First-principles data

formula; system; functional; remark; result
ferroelectric Pca2_1 Hf₀.₅Zr₀.₅O₂(001) film sandwiched between W(110) electrodes under short-circuit conditions; 8 cation planes thick, ordered alloy, bcc W strained to fit the film, abrupt single-domain model, polarization counted from cubic fluorite, with Ti in place of the metal of the electrode's first plane at its top interface, polarized toward the top interface; PBEsol on r2SCAN+rVV10 geometries; "not checked against measurements; a band edge is near the Fermi level in r2SCAN+rVV10, so carriers may spill into the film"; through-thickness electric field in the film (positive along P, negative against it) -5.1 MV/cm
H-terminated Si(111) (one H per top-layer Si atom); "F atom (bonded to Ta; F-Ta 1.84 Å) of intact adsorbed TaF5, coverage 0.87 per nm²"; r2SCAN+rVV10; -; height above the topmost non-hydrogen atom of the adsorbate-free surface 5.3 Å